Simulation summary

| crystal | space group | case | functional | remark | result |
|---|---|---|---|---|---|
| Sr₂MnO₄(110) surface | No. 139 | terminated by a half-occupied layer of O over Sr₂MnO₂, from the bulk band edges | r2SCAN+U | - | ionization potential 5.84 eV |
| Ti₆Ni₁₆Si₇ | No. 225 | dilute limit of P doping | r²SCAN | it replaces Si | heat of solution at saturation -0.10 eV; change of volume -1.7 Å³ per solute atom |
| BaZn₂Si₂O₇ | No. 63 | silicon-site vacancy, at the allowed chemical potentials that minimize its formation energy | r2SCAN with HSE06 band edges | - | formation energy with Fermi level at valence band top (charge +2) 2.55 eV; formation energy with Fermi level at valence band top (charge +1) 3.42 eV; formation energy with Fermi level at valence band top (charge 0) 5.26 eV; formation energy with Fermi level at valence band top (charge -1) 7.89 eV; formation energy with Fermi level at valence band top (charge -2) 10.75 eV; formation energy with Fermi level at valence band top (charge -3) 14.86 eV |
| LaY₀.₈₇₅V₀.₁₂₅O₃ | No. 62 | random-alloy phase | r2SCAN+U | - | volume 14.9 Å³ per atom |